Simulation summary

Al2BiGa3P4 (R3m) by optPBE-vdW => D(E) averaged from about 0.2 eV below to about 0.2 eV above EF 0.146 states/eV per atom
CrPbRh2 (I4/mmm) by r²SCAN => D(E) averaged from about 0.4 eV below to about 0.4 eV above EF 0.555 states/eV per atom, largest local spin magnetic moment μ_spin 3.386 μ_B
BrClO2Rb6 (Cmmm) by PBEsol => volume per atom 31 Å³/atom
Fe2Pd5Pt2 (C2/m), NM calculation by PBEsol => D(E) averaged from about 0.4 eV below to about 0.4 eV above EF 1.867 states/eV per atom, total energy with respect to the ferromagnetically initialised solution 978.8 meV per Fe atom
Cd2Se7Sn6Te (I4/mmm) by PET-OMAD-S (machine-learned potential) => bulk modulus B0 55 GPa
Mg3Si2Y3Zn (P-62m) by PET-MAD-S 1.6 (machine-learned potential) => single-crystal elastic constant C44 64.24 GPa, polycrystalline Poisson's ratio ν (Hill average) 0.201, polycrystalline longitudinal sound velocity 5.737 km s⁻¹, polycrystalline shear wave velocity 3.508 km s⁻¹, Debye temperature from elastic constants 413.8 K
CdLa2MnO6 (R-3) by r²SCAN => volume per atom 13 Å³/atom
AgScSrTe3 (P2_1/m) by r²SCAN => E_form -1.3 eV/atom